DFT-r2SCAN gives Ti2HfO3N2 (space group Cmcm) a volume of 12.3 Å³/atom.
r2SCAN+rVV10 predicts that LaBF6 (space group P2_1) has a density of 4.27 g/cm³ and a cohesive energy of 5.73 eV/atom.
DFT-PBE predicts that Co2ZrB2 (space group I4/mmm) has a volume of 10.3 Å³/atom.
DFT-PBE gives Bi2Pb2O4S (space group C2/m) a volume of 20.7 Å³/atom.
DFT-r2SCAN gives V2BaTl4O8 (space group I4_1/a) a density of 6.90 g/cm³, an energy above competing phases of 34 meV/atom and a cohesive energy of 4.90 eV/atom.
DFT-r2SCAN gives Ti2Cr2CN3 (space group I4/mmm) an energy of formation of -1.16 eV/atom.
linear response in PBEsol predicts that AlBe2Nb2 (space group Fdd2) has an electron-phonon coupling λ of 0.42.
r2SCAN+rVV10 gives HfTeI (space group P-1) a largest atomic moment of 0.25 μB, a magnetisation of 0.00 T, a size of the spin polarisation at Fermi level of 0.0 % and a lead of parallel spins over the best other order of -17.7 meV per magnetic atom.
r2SCAN+rVV10 predicts that Sn3BaSb2 (space group P-3m1) has an energy of formation of -0.33 eV/atom.
DFT-r2SCAN predicts that AlRbSi2O6 (space group Cc) has an energy of formation of -3.00 eV/atom.
DFT-r2SCAN predicts that Ru2BaP2 (space group I4/mmm) has a phonon-limited resistivity at 300 K along the best direction in r2SCAN of 18.32 μΩ cm, a ratio of the highest to the lowest resistivity by direction in r2SCAN of 1.65, a phonon-limited resistivity at 77 K by Ziman's formula in r2SCAN of 2.85 μΩ cm, a rise of the phonon-limited resistivity with temperature at 300 K in r2SCAN of 0.39 % per K, a Drude lifetime of the electrons at 300 K in r2SCAN of 20.7 fs and a plasma energy in r2SCAN of 3.35 eV.
r2SCAN+rVV10 gives Cu2Ca3NaO6 (space group Cm) a width of the clear window above the lowest plasmon of 0.00 eV, a width of the hyperbolic range of photon energy of 1.68 eV, a chroma C* of 16, a lightness L* of 55, a redness a* of 3 and a yellowness b* of 15.
DFT-r2SCAN predicts that YLi2P2 (space group I4/mmm) has a volume of 16.4 Å³/atom.
DFT-r2SCAN predicts that TiNbC (space group R3m) has a density of 6.19 g/cm³, an energy above competing phases of 84 meV/atom, a cohesive energy of 6.86 eV/atom and a states at Fermi level of 0.68 per eV per atom.
r2SCAN, for the best-conducting or the mean polarisation predicts that Zr3AlC2 MAX phase (space group P63/mmc) (remark: above a zero of ε1 at 1.44 eV that is too damped to count) has an energy of the lowest plasmon for the best-conducting or the mean polarisation of 16.61 eV.
r2SCAN+rVV10 predicts that Ba2ReO5CN (space group P4mm) has a volume of 16.9 Å³/atom.